* trirutile VTa2O6, F-for-O substitution (site 2 of 2), 1/24 substitution: HSE06 hybrid DFT (remark: not the ground state) cell parameter a 4.786 Å, unit-cell parameter c 9.138 Å, mean dopant-site bond length (CN = 3) 2.195 Å, change in cell volume per atom 0.420 %
* VNbO4 (Pbcn), (010) surface, 5.7 Å film: r2SCAN meta-GGA (remark: doubtful: the gap is so narrow that the bands may be crossed or inverted) calculated bandgap energy 0.04 eV
* tetragonal TaB2 (tantalum diboride) (No. 141), (1 0 0) surface plane, 9.5 Å thick layer: PET-MAD-S 1.6 (machine-learned potential) surface formation energy 2.59 J/m2
* Hf2Ge (I4/mcm), Ru substituting for Hf, 1 in 16: r2SCAN+SOC (remark: doubtful: it includes the strain energy of another functional's geometry) substitution energy 1.36 eV
* monoclinic Sr10Si10O (No. 12), Ba-for-Sr substitution (14-fold site), 1/20 substitution: r2SCAN meta-GGA density of states within about 0.4 eV of the Fermi energy 0.283 states/eV per atom
* (1 0 0) tetragonal MnYGe surface (No. 129), 11.8 Å thick layer: HSE06 hybrid DFT calculated bandgap energy 0.00 eV
* Li2NiO3 (C2/m), Pt substituting for Ni, 1 in 8: HSE06 hybrid DFT calculated largest eigenvalue gap in the neighborhood of the Fermi level 2.419 eV, calculated HOMO-LUMO gap 2.419 eV
* (10-11) rhombohedral PdCo4 surface (No. 166), 8.8 Å thick layer: DFT (PBEsol) average nearest-neighbor distance ⟨dNN⟩ 2.387 Å, slab thickness d between the centres of the outermost atoms 7.793 Å, min. internuclear distance 2.318 Å
* Au2Al (Pnma), (001) surface, 13.3 Å film: r2SCAN meta-GGA surface formation energy 1.16 J/m2
* (0 0 1) tetragonal RuCs4O4 surface (No. 87), 5.9 Å thick layer: HSEsol (remark: not the ground state) largest atomic spin magnetic moment 1.168 μ_B
* monoclinic Cd2Pb6SeTe7 (No. 6), neutral antisite Cd on the Pb sublattice (site 6 of 6), 32-site supercell, all Δμ = 0 relative to the elemental phases: r2SCAN+SOC (remark: doubtful: it includes the strain energy of another functional's geometry) formation energy 0.05 eV
* triclinic BiPbPO5 (No. 2): DFT (PBEsol) harmonic average of the effective mass of holes over crystal directions 2.118 m₀
* InGa4Bi, (11-20) film, about 7 Å thick: HSE06 hybrid DFT vacuum work function 4.03 eV
* Mo2Ru3Ni (P-6m2), (11-20) surface, 4.1 Å film: r2SCAN meta-GGA (remark: doubtful) surface formation energy 2.66 J/m2
* orthorhombic Au2Cu2ZrLi (No. 44): r2SCAN meta-GGA average volume per atom 16.2 Å³ per atom
* (10-10) trigonal AlAuNiZr surface (No. 164), 14.7 Å thick layer: SOGGA density of states within about 0.2 eV of the Fermi energy 0.645 states/eV per atom
* Cd2ZnS2Te (Imm2), (100) surface, 4.1 Å film: HSE06 hybrid DFT calculated direct gap Eg,dir 2.781 eV
* hexagonal GaTi4C2S (No. 187): MGGAC density of states within about 0.4 eV of the Fermi energy 0.324 states/eV per atom
* rhombohedral In4Pt3 (No. 166), Cd-for-In substitution (7-fold site), 1/16 substitution: optB86b-vdW (remark: doubtful: it includes the strain energy of another functional's geometry) substitution energy 0.36 eV
* rhombohedral CdSnO3 (cadmium metastannate) (No. 161), (11-20) surface plane, 8.3 Å thick layer: PBEsol+D3 ionization potential 6.36 eV
* tetragonal Al5GaAg (No. 123): DFT-LDA density of states within about 0.4 eV of the Fermi energy 0.379 states/eV per atom
* HfPdNiAl (P-3m1), neutral Pd-on-Hf antisite, 32-atom cell, from the pure elements: r2SCAN meta-GGA formation energy 1.98 eV
* V2Pd5Au (I4/mmm): HSE06 hybrid DFT (remark: not the ground state) calculated bandgap energy 0.00 eV
* (10-10) Ni3Sn-type InTi3 surface, 5.1 Å thick layer: DFT (PBEsol) density of states within about 0.2 eV of the Fermi energy 1.267 states/eV per atom
* ZrNiCuSi2 (I-4m2), (100) surface, 7.4 Å film: r2SCAN meta-GGA vacuum work function 4.46 eV
* trigonal SnCaSeO6 (No. 149): evGW0@r2SCAN calculated bandgap energy 5.05 eV
* tetragonal AuPtMg2Ba (No. 107), neutral C in an interstitial position, 25 atoms per supercell: r2SCAN meta-GGA density of states within about 0.4 eV of the Fermi energy 0.388 states/eV per atom
* orthorhombic Zn3SSeTe (No. 44): PET-OMat-S (machine-learned potential) average volume per atom 24.3 Å³ per atom
* kyanite (Al2SiO5): rSCAN calculated largest eigenvalue gap in the neighborhood of the Fermi level 6.605 eV, calculated HOMO-LUMO gap 6.605 eV [experiment: band gap 9.4 eV (kyanite, 300 K, normal-incidence specular reflectance)]
* tetragonal Zn4CsAs3 (No. 123), Ra-for-Cs substitution, 1/4 substitution: DFT (PBEsol) density of states within about 0.4 eV of the Fermi energy 0.098 states/eV per atom
* hexagonal NbWS4 (No. 187), Fe-for-Nb substitution, 1/4 substitution: GFN1-xTB (tight binding) (remark: doubtful: it relaxed to a cell whose proportions differ from the given one's by over 8%) density of states within about 0.4 eV of the Fermi energy 0.380 states/eV per atom
* rhombohedral Be2H4BNO3F2 (No. 146), neutral antisite B on the Be sublattice (site 1 of 2), 52 atoms per supercell: r2SCAN+D3(BJ) mean outward NN displacement Δr around the defect -0.136 Å, largest atomic shift in the host crystal 0.256 Å